First-principles data

formula & case & theory & remark & F 1s core-level binding energy relative to EF (calibrated against one experimental peak) [eV] \\
\hline
clean Ta(110) & F atom (in F4Mo; bonded to Mo, and to Ta of the surface; one of 4 alike) of reacted MoF6 (split into F4Mo (on Ta) and 2 × F (on Ta)), surface concentration Γ = 0.81 nm⁻² & RPBE ΔSCF on r2SCAN+rVV10 geometries & its lab check passed, but had no case like this; other products may be lower & 684.55 \\